Computed values

At the RPBE on rescaled r²SCAN geometries level, a free-standing 0.65 nm thick (111) film of HfN (space group Fm-3m) (5 atomic layers, both faces Hf-terminated, 300 K, current along [1-21]) (remark: not checked against measurements; very sensitive to the Fermi level) shows a ballistic conductance per unit width for a Fermi level shift of -0.2 eV of 10.2 G₀/nm, a ballistic conductance per unit width for a Fermi level shift of -0.1 eV of 8.42 G₀/nm, a ballistic conductance per unit width for a Fermi level shift of +0.1 eV of 4.10 G₀/nm and a ballistic conductance per unit width for a Fermi level shift of +0.2 eV of 4.20 G₀/nm.

At the RPBE on rescaled r²SCAN geometries level, a free-standing 0.85 nm thick (100) film of Mo2N (space group I41/amd) (4 atomic layers, 300 K, current along [010]) (remark: not checked against measurements) shows a ballistic conductance per unit width for a Fermi level shift of -0.2 eV of 9.02 G₀/nm, a ballistic conductance per unit width for a Fermi level shift of -0.1 eV of 6.74 G₀/nm, a ballistic conductance per unit width for a Fermi level shift of +0.1 eV of 6.38 G₀/nm and a ballistic conductance per unit width for a Fermi level shift of +0.2 eV of 7.11 G₀/nm.

According to RPBE on rescaled r²SCAN geometries, a freestanding 1.77-nm-thick (111)-oriented thin film of CoSi (space group P2₁3) (thickness: 28 atomic layers, surfaces: nonequivalent, top termination: Co, cut 0.71 Å above the next Si layer, temperature: 300 K, current direction: [101̄]) (remark: not checked against measurements; functionals differ widely on its moments) has a Sharvin conductance per unit width of 3.00 G₀/nm, a ballistic Landauer conductance per cross-sectional area G/A of 0.129 ×10¹⁵ S/m², an area-normalized ballistic conductance relative to bulk of 1.71, a conductivity relative to bulk at the same constant relaxation time of 1.23 and a relative contribution of the majority spin channel to the total ballistic conductance of 34 %.

According to PBEsol on rescaled r²SCAN geometries, a free-standing 1.03 nm thick (100) film of OsSi (space group Pm-3m) (7 atomic layers, both faces Si-terminated, 300 K, current along [010]) (remark: not checked against measurements; functionals differ widely on its moments) has a Sharvin conductance per unit width of 12.5 G₀/nm, a ballistic Landauer conductance per cross-sectional area G/A of 0.941 ×10¹⁵ S/m², an area-normalized ballistic conductance relative to bulk of 2.12 and a conductivity relative to bulk at the same constant relaxation time of 0.830.

At the RPBE on rescaled r²SCAN geometries level, a free-standing 1.01 nm thick (110) film of Nb3Al (space group Pm-3n) (11 atomic layers, both faces Nb-terminated and cut 0.92 Å above the next Al layer, 300 K, current along [1-10]) (remark: not checked against measurements; functionals differ widely on its moments) shows a Sharvin conductance per unit width of 8.35 G₀/nm, a ballistic Landauer conductance per cross-sectional area G/A of 0.635 ×10¹⁵ S/m², an area-normalized ballistic conductance relative to bulk of 0.642 and a conductivity relative to bulk at the same constant relaxation time of 0.500.

At the r²SCAN level, a free-standing 0.45 nm thick (0001) film of Re (space group P63/mmc) (2 atomic layers, 300 K, current along [1-100]) (remark: not checked against measurements) shows a ballistic conductance per unit width for a Fermi level shift of -0.2 eV of 7.13 G₀/nm, a ballistic conductance per unit width for a Fermi level shift of -0.1 eV of 7.04 G₀/nm, a ballistic conductance per unit width for a Fermi level shift of +0.1 eV of 8.77 G₀/nm and a ballistic conductance per unit width for a Fermi level shift of +0.2 eV of 7.96 G₀/nm.

At the PBEsol + non-self-consistent spin-orbit coupling on rescaled r²SCAN geometries level, a freestanding 1.14-nm-thick (110)-oriented thin film of Si₂W (space group I4/mmm) (5 atomic layers thick, top surface covered by an ordered oxygen overlayer at 5.6 atoms nm⁻², T = 300 K, current ∥ [11̄1̄]) (remark: not checked against measurements) shows a Sharvin conductance per unit width of 5.13 G₀/nm, a ballistic Landauer conductance per cross-sectional area G/A of 0.350 ×10¹⁵ S/m², an area-normalized ballistic conductance relative to bulk of 2.14, a conductivity relative to bulk at the same constant relaxation time of 0.846 and a ballistic conductance ratio G/G_clean (same crystallographic direction) of 0.871.

At the r²SCAN level, a freestanding 2.94-nm-thick (110)-oriented thin film of MoSi₂ (space group I4/mmm) (13 atomic layers thick, top surface covered by an ordered oxygen overlayer at 5.6 atoms nm⁻², T = 300 K, current ∥ [11̄1̄]) (remark: not checked against measurements) shows a ballistic conductance per unit width for a Fermi level shift of -0.2 eV of 5.56 G₀/nm, a ballistic conductance per unit width for a Fermi level shift of -0.1 eV of 5.70 G₀/nm, a ballistic conductance per unit width for a Fermi level shift of +0.1 eV of 8.71 G₀/nm and a ballistic conductance per unit width for a Fermi level shift of +0.2 eV of 8.79 G₀/nm.

At the r²SCAN level, a free-standing 3.11 nm thick (110) film of CuAl2 (space group I4/mcm) (29 atomic layers, both faces Al-terminated and cut 1.35 Å above the next Al layer, with 4.9 H atoms/nm² adsorbed in an ordered layer on the top face, 300 K, current along [1-1-1]) (remark: not checked against measurements) shows a ballistic conductance per unit width for a Fermi level shift of -0.2 eV of 26.9 G₀/nm, a ballistic conductance per unit width for a Fermi level shift of -0.1 eV of 27.4 G₀/nm, a ballistic conductance per unit width for a Fermi level shift of +0.1 eV of 26.3 G₀/nm and a ballistic conductance per unit width for a Fermi level shift of +0.2 eV of 26.3 G₀/nm.

At the r²SCAN level, a free-standing 3.02 nm thick (0001) film of MoP (space group P-6m2) (19 atomic layers, both faces Mo-terminated, with 5.5 O atoms/nm² adsorbed in an ordered layer on the top face, 300 K, current along [1-100]) (remark: not checked against measurements) shows a Sharvin conductance per unit width of 21.4 G₀/nm, a ballistic Landauer conductance per cross-sectional area G/A of 0.548 ×10¹⁵ S/m², an area-normalized ballistic conductance relative to bulk of 0.924, a conductivity relative to bulk at the same constant relaxation time of 0.669 and a ballistic conductance ratio G/G_clean (same crystallographic direction) of 0.945.

According to PBEsol + non-self-consistent spin-orbit coupling on rescaled r²SCAN geometries, a free-standing 0.21 nm thick (11-20) film of Al3Ir (space group P63/mmc) (1 atomic layer, 300 K, current along [0001]) (remark: not checked against measurements; partly reconstructed from the ideal cut) has a ballistic conductance per unit width for a Fermi level shift of -0.2 eV of 1.83 G₀/nm, a ballistic conductance per unit width for a Fermi level shift of -0.1 eV of 2.56 G₀/nm, a ballistic conductance per unit width for a Fermi level shift of +0.1 eV of 1.74 G₀/nm and a ballistic conductance per unit width for a Fermi level shift of +0.2 eV of 1.78 G₀/nm.

At the r²SCAN level, a free-standing 0.86 nm thick (010) film of PdSi (space group Pnma) (5 atomic layers, 300 K, current along [100]) (remark: not checked against measurements) shows a ballistic conductance per unit width for a Fermi level shift of -0.2 eV of 5.87 G₀/nm, a ballistic conductance per unit width for a Fermi level shift of -0.1 eV of 6.05 G₀/nm, a ballistic conductance per unit width for a Fermi level shift of +0.1 eV of 4.97 G₀/nm and a ballistic conductance per unit width for a Fermi level shift of +0.2 eV of 4.25 G₀/nm.